Task: estimate the r²SCAN result for Ni7PtSi8 (P-1).
Answer: net moment 0.00 μB/atom

Task: estimate the r²SCAN result for GdCuGaGe24Si32P5 (P1) (remark: the magnetic order is undecided).
Answer: largest atomic moment 6.99 μB, magnetisation 0.06 T and lead of parallel spins over the best other order 0.0 meV per magnetic atom

Task: estimate the r²SCAN result for Pb2ZrO6 (Pbcn).
Answer: volume 13.3 Å³/atom

Task: estimate the RPBE result for the (130) face of copper cobalt oxide (CuCo₂O₃) (#71) (remark: relaxed again into space group C2/m).
Answer: adsorption energy of H by RPBE -0.52 eV

Task: estimate the GGA-PBEsol result for the (110) face of A15 Mo₃Sn (#223).
Answer: work function 4.53 eV

Q: What does r²SCAN give for the (100) surface of TiRuTe (F-43m)?
A: The surface energy is 1.60 J/m2.

Q: What does r²SCAN give for molybdenum oxide (MoO₃) (#185) (remark: no self-trapped carrier was found)?
A: The electron self-trapping energy is 0.00 eV.

Task: estimate the r²SCAN result for Sr5Ge3H (I4/mcm).
Answer: shear modulus 25 GPa and Young's modulus 61 GPa